Computed values

We ran r²SCAN on BaCuAs<sub>2</sub> (Fmm2) and found that its imaginary part of the interband dielectric function at 3 eV is 9.5 and its imaginary part of the interband dielectric function at 5 eV is 7.5. We ran r²SCAN on Sc2Ti2Ge2N (I4/mmm) and found that its maximum ρλ over the transport axes is 21.3 ×10⁻¹⁶ Ω m². When Sc<sub>3</sub>AgAu<sub>2</sub> (P-3m1) is calculated with r²SCAN, the imaginary part of the interband dielectric function at 3 eV is 8.0 and the imaginary part of the interband dielectric function at 5 eV is 7.2. When Fe2TiCl8 (C2/m) is calculated with HSE06, the computed VBM–CBM gap is 1.7 eV. We ran r²SCAN on Rh5ZnIn4 (P4/mmm) and found that its bare plasma frequency ω<sub>pl</sub> is 4.47 eV, its rms band velocity at the Fermi level is 7.62 ×10⁵ m/s, its interconnect figure of merit ρλ is 21.2 ×10⁻¹⁶ Ω m², its lowest plasma frequency ω<sub>p</sub> is 4.04 eV, its largest principal plasma frequency is 4.67 eV and its ρλ product along the best axis is 19.3 ×10⁻¹⁶ Ω m². We ran r2SCAN+rVV10 on Tl<sub>2</sub>CaBr<sub>4</sub> (Pbam) and found that its stiffness matrix element C<sub>44</sub> is 8.7 GPa, its stiffness matrix element C<sub>55</sub> is 13.0 GPa and its stiffness matrix element C<sub>66</sub> is 10.1 GPa. We ran r²SCAN on TbNiSi<sub>2</sub> (Cmcm) and found that its formation energy per atom is -0.9 eV per atom. We ran r²SCAN on β-SrAl<sub>2</sub>O<sub>4</sub> (P6<sub>3</sub>) and found that its density of states effective mass for electrons is 0.43 m₀, its N<sub>c</sub> at 300 K is 7.2e+18 cm^-3, its E<sub>CB2</sub> − E<sub>CB1</sub> is 2.03 eV, its effective mass of holes is 4.8 m₀, its hole DOS effective mass is 4.5 m₀ and its valence band effective density of states N<sub>v</sub> at 300 K is 2.4e+20 cm^-3. When Mg<sub>12</sub>RhIn<sub>3</sub> (P4/mmm) is calculated with r²SCAN, the Mg–Mg nearest-neighbor distance is 2.87 Å, the NN Mg–Rh separation is 2.87 Å and the NN Mg–In separation is 3.11 Å. When Lu<sub>2</sub>O<sub>2</sub>(CO<sub>3</sub>) (Cmcm) is calculated with HSE06, the computed VBM–CBM gap is 6.3 eV. We ran r2SCAN+rVV10 on Y6Sn2SbTe3 (C2/m) (remark: metallic, and in good metals electrons carry most of the heat) and found that its Pugh's ratio B/G is 1.61, its v<sub>l</sub> is 4.34 km s⁻¹, its sound velocity v<sub>T</sub> (shear mode) is 2.53 km s⁻¹, its Debye velocity is 2.81 km s⁻¹, its Debye temperature T<sub>D</sub> is 270 K and its minimum lattice thermal conductivity is 0.55 W m-1 K-1. We ran r2SCAN+rVV10 on InHf<sub>4</sub>Te<sub>8</sub> (R-3m) and found that its CIE L* is 67, its a* is 3, its CIELAB b* (+ yellow, − blue) is 13 and its C*<sub>ab</sub> is 14. When BaTa(PO4)2 (C2/m) is calculated with r²SCAN, the atomic volume is 15 Å^3/atom. We ran r²SCAN on anatase TiO2 (I41/amd) and found that its Pugh's ratio B/G is 3.22, its v<sub>l</sub> is 8.51 km s⁻¹, its sound velocity v<sub>T</sub> (shear mode) is 3.99 km s⁻¹, its Debye velocity is 4.49 km s⁻¹, its Debye temperature T<sub>D</sub> is 594 K and its minimum lattice thermal conductivity is 1.8 W m-1 K-1. Measurements on TiO2 (rutile, P42/mnm) find a longitudinal speed of sound of 9.26 km/s (polycrystal, Hill average from single-crystal data), a transverse speed of sound of 5.4 km/s (single crystal) and a Debye temperature of 780 K (low-temperature limit). When HfMnAl<sub>5</sub> (P4/mmm) is calculated with r²SCAN, the bandwidth of hyperbolic dispersion is 0.00 eV and the mean ε2 over 800–2500 nm (interband only, no Drude term) is 43. We ran r²SCAN on tin-119 Mössbauer spectra of Y<sub>2</sub>CoSn<sub>6</sub> (Cmmm) and found that its average Mössbauer isomer shift (IS) referenced to CaSnO<sub>3</sub> or SnO<sub>2</sub> is 2.03 mm/s.